Simulation summary

* Nb12WAl3 [Pmmm]: DFT (r2SCAN) states at Fermi level with spin-orbit coupling 0.95 per eV per atom, cohesive energy with spin-orbit coupling 6.10 eV/atom
* Sc$_4$SbPTe$_2$ [P2/m]: DFT (r2SCAN) states at Fermi level with spin-orbit coupling 0.51 per eV per atom
* Zn$_3$Ir$_2$Ca$_4$ [C2/m]: DFT (r2SCAN) states at Fermi level with spin-orbit coupling 0.45 per eV per atom, cohesive energy with spin-orbit coupling 3.20 eV/atom
* AuNiSb$_2$ [P-3m1]: DFT (r2SCAN) states at Fermi level with spin-orbit coupling 0.41 per eV per atom
* Ir$_9$RhCo$_2$ [P4/mmm]: DFT (r2SCAN) states at Fermi level with spin-orbit coupling 0.95 per eV per atom, cohesive energy with spin-orbit coupling 5.99 eV/atom
* AlPt$_3$Ni [Cmcm]: DFT (r2SCAN) states at Fermi level with spin-orbit coupling 0.58 per eV per atom, cohesive energy with spin-orbit coupling 5.29 eV/atom
* SnCaSeS [Pmm2]: r²SCAN+rVV10 states at Fermi level with spin-orbit coupling 0.00 per eV per atom
* YbPd3 [Pm-3m]: DFT (r2SCAN) states at Fermi level with spin-orbit coupling 1.72 per eV per atom